* amorphous InGaZnO4 (cooled at 270 K/ps), O atom (bonded to 1 In and 3 Zn at 1.93 to 2.09 Å), defect-free, quenched sample 7: LAK on r2SCAN geometries (remark: such values missed their lab check; a learned potential made the glass) quadrupole coupling C_Q of ¹⁷O 2.56 MHz
* Ru(0001)-p(2×2)-O (θ = 1/4, hcp sites), Cl atom (bonded to Hf) of intact adsorbed HfCl4, adsorbed at a surface density of 0.99 × 10¹⁴ per cm²: RPBE ΔSCF on r2SCAN+rVV10 geometries (remark: not checked against measurements) core-level Cl 2p3/2 binding-energy shift (relative to Cl bonded to Hf in gaseous HfCl4, after adding the adsorbate-free surface's work function) -2.27 eV
* α-quartz SiO2 (P3221), interstitial H next to interstitial O, charge 0, spin 1/2, about C1 symmetry, nucleus: Si with 4 O at 1.59 to 1.63 Å, 3.14 Å from the atom with the most spin: PBEsol on HSE06 geometries (remark: the isotropic part lacks core polarization) isotropic ²⁹Si hyperfine coupling a 2.23 MHz, axial ²⁹Si hyperfine coupling b (A∥ = a + 2b) 0.42 MHz
* H2O on the 2×1 reconstructed Si(100) surface terminated by one H per dimer atom, intact molecule, surface coverage 0.85 nm^-2: HSE06-D3//r2SCAN+rVV10 (remark: not checked against measurements) adsorption energy (negative if bound) -0.23 eV